Calculated properties

r2SCAN run on m-HfO2, cobalt-on-hafnium substitution, net spin moment: 5 μB for charge 0, 4 μB for charge -1 (remark: the same atoms are lower as another defect; the spin is unsure; the host also self-traps holes; such energies were too low in their lab check) finished: vertical photoionisation energy for hole release from charge state 0 = 1.23 eV